Simulation summary

Within r²SCAN+U, Ba3Cr2O7 (P-1, #2) is found to have an elastic stiffness constant C44 of 46.0 GPa, an elastic stiffness constant C55 of 47.4 GPa, an elastic stiffness constant C66 of 97.5 GPa, an elastic stiffness constant C14 of 1.0 GPa, an elastic stiffness constant C15 of -2.9 GPa and an elastic stiffness constant C16 of 11.4 GPa. In the lab, BeS (F-43m) shows a band gap of 5.5 eV. Within r²SCAN, beryllium monosulfide (BeS) (P63mc, #186) is found to have a non-SOC r2SCAN band gap of 3.70 eV. Within r²SCAN, TlSe-type KInS2 (I4/mcm) is found to have a m_e* of 0.33 mₑ. Within r²SCAN, NiPt2Zn3 (P-3m1, #164) is found to have a DOS at the Fermi level (SOC included) of 0.37 per eV per atom and a cohesive energy including spin-orbit coupling of 3.66 eV per atom. Within r²SCAN, AgRh3Sc4 (P4/mmm, #123) (remark: metallic, and in good metals electrons carry most of the heat) is found to have a K/G of 2.43, a longitudinal sound velocity of 5.22 km s⁻¹, a transverse wave speed c_T of 2.69 km s⁻¹, a mean sound speed of 3.01 km s⁻¹, a T_Debye of 346 K and a minimum lattice thermal conductivity κ_min of 0.88 W m-1 K-1. Within r²SCAN+U, AsCo3O8 (C2/m, #12) is found to have an energy separation to the next valence band of the same spin of 0.00 eV. LaIrIn4 (Cmcm) was studied in r²SCAN, where its maximum ρλ over the transport axes equals 34.8 ×10⁻¹⁶ Ω m². Hf2NbCo2 (Immm) was studied in r²SCAN, where its width of the photon-energy range with hyperbolic dispersion equals 0.00 eV and its average interband ε₂ between 800 and 2500 nm equals 47. Within r²SCAN+U, Ca2FeO6Te (P-1, #2) is found to have a heat of formation of -2.28 eV per atom. Within r²SCAN+U, SnVSbO6 (P42nm) is found to have a net spin moment of 0.00 Bohr magnetons per atom. Within r²SCAN+rVV10, Ac4BiTe3 (I4/mmm) is found to have a DOS at the Fermi level (SOC included) of 0.51 per eV per atom. Within r²SCAN, AlCuNiZn (F-43m, #216) is found to have an average Bader charge of Ni of -1.07 e, an average Bader charge of Cu of -0.73 e, an average Bader charge of Zn of 0.13 e and an average Bader charge of Al of 1.67 e.